Simulation summary

AlSe (P63mc) | PET-OMat-S+D3(BJ) (machine-learned potential) | elastic modulus C44: 9.17 GPa | isotropic Poisson ratio (VRH): 0.239
W2NbTa3C3 (No. 156), ordered P3m1 structure with 12% unlike-atom pairs | PET-OMAD-S (machine-learned potential) | elastic modulus C44: 82.42 GPa | highest Γ-point phonon frequency of the simulation cell: 692.0 1/cm | energy relative to the P3m1 ordering with 0% unlike pairs: -8.083 meV atom⁻¹ | isotropic Poisson ratio (VRH): 0.312 | speed of sound (longitudinal, polycrystalline): 5.184 km s⁻¹ | isotropic aggregate VS: 2.709 km s⁻¹
Ba5As2OSe (No. 123) | SevenNet-0 (machine-learned potential) | elastic modulus C44: 12.39 GPa | isotropic Poisson ratio (VRH): 0.276 | speed of sound (longitudinal, polycrystalline): 3.075 km s⁻¹ | isotropic aggregate VS: 1.711 km s⁻¹ | Debye temperature (elastic): 172.0 K
TiOF2 (No. 123) | DFT-r2SCAN | elastic modulus C44: 47.22 GPa | isotropic Poisson ratio (VRH): 0.278 | speed of sound (longitudinal, polycrystalline): 9.019 km s⁻¹ | isotropic aggregate VS: 4.998 km s⁻¹ | Debye temperature (elastic): 687.4 K
HgZnSTe (R3m) | SevenNet-0 (machine-learned potential) | elastic modulus C44: 11.44 GPa | isotropic Poisson ratio (VRH): 0.361 | speed of sound (longitudinal, polycrystalline): 3.190 km s⁻¹ | isotropic aggregate VS: 1.486 km s⁻¹ | Debye temperature (elastic): 163.2 K
CoFe8 (No. 139) | PET-OMat-S (machine-learned potential) | elastic modulus C44: 105.4 GPa | isotropic Poisson ratio (VRH): 0.247 | speed of sound (longitudinal, polycrystalline): 5.563 km s⁻¹ | isotropic aggregate VS: 3.225 km s⁻¹ | Debye temperature (elastic): 472.2 K
V2NdBaO5 (No. 123) | MACE-MPA-0 (machine-learned potential) | elastic modulus C44: 39.19 GPa | isotropic Poisson ratio (VRH): 0.328 | speed of sound (longitudinal, polycrystalline): 5.515 km s⁻¹ | isotropic aggregate VS: 2.792 km s⁻¹ | Debye temperature (elastic): 385.5 K
Cu4MoNb5 (No. 123) | SevenNet-l3i5 (machine-learned potential) | elastic modulus C44: 48.01 GPa | isotropic Poisson ratio (VRH): 0.417
ordered Cd0.8Hg0.2Te0.4Se0.6 (No. 8) | SevenNet-l3i5 (machine-learned potential) | elastic modulus C44: 10.69 GPa | isotropic Poisson ratio (VRH): 0.351 | speed of sound (longitudinal, polycrystalline): 3.058 km s⁻¹ | isotropic aggregate VS: 1.464 km s⁻¹ | Debye temperature (elastic): 153.4 K
InRu4Zr5 (No. 123) | PET-OMat-S (machine-learned potential) | elastic modulus C44: 52.09 GPa | isotropic Poisson ratio (VRH): 0.331 | speed of sound (longitudinal, polycrystalline): 4.721 km s⁻¹ | isotropic aggregate VS: 2.374 km s⁻¹ | Debye temperature (elastic): 299.5 K
Ni2PdPtFe2 (No. 123) | PET-OMat-S (machine-learned potential) | elastic modulus C44: 102.5 GPa | isotropic Poisson ratio (VRH): 0.294 | speed of sound (longitudinal, polycrystalline): 4.770 km s⁻¹ | isotropic aggregate VS: 2.576 km s⁻¹ | Debye temperature (elastic): 365.6 K
LiFeC2O6 (R-3) | PET-OMat-S (machine-learned potential) (remark: not the ground state) | elastic modulus C44: 20.04 GPa | isotropic Poisson ratio (VRH): 0.255 | speed of sound (longitudinal, polycrystalline): 6.361 km s⁻¹ | isotropic aggregate VS: 3.649 km s⁻¹ | Debye temperature (elastic): 566.8 K
CuGe4 (No. 152) | SevenNet-0 (machine-learned potential) | elastic modulus C44: 15.72 GPa | isotropic Poisson ratio (VRH): 0.409 | speed of sound (longitudinal, polycrystalline): 3.680 km s⁻¹ | isotropic aggregate VS: 1.442 km s⁻¹ | Debye temperature (elastic): 185.3 K
BePb3Te3S (R3m) | PET-OMAD-S (machine-learned potential) | elastic modulus C44: 2.88 GPa | isotropic Poisson ratio (VRH): 0.398 | speed of sound (longitudinal, polycrystalline): 2.475 km s⁻¹ | isotropic aggregate VS: 1.020 km s⁻¹ | Debye temperature (elastic): 106.9 K
Sn2Mn (No. 123) | DFT-r2SCAN (remark: not the ground state; doubtful) | elastic modulus C44: 15.40 GPa | isotropic Poisson ratio (VRH): 0.359 | speed of sound (longitudinal, polycrystalline): 3.265 km s⁻¹ | isotropic aggregate VS: 1.533 km s⁻¹ | Debye temperature (elastic): 178.2 K
Zn2GePbAs4 (No. 121) | MACE-MPA-0 (machine-learned potential) | elastic modulus C44: 27.76 GPa | isotropic Poisson ratio (VRH): 0.330 | speed of sound (longitudinal, polycrystalline): 3.776 km s⁻¹ | isotropic aggregate VS: 1.903 km s⁻¹ | Debye temperature (elastic): 216.2 K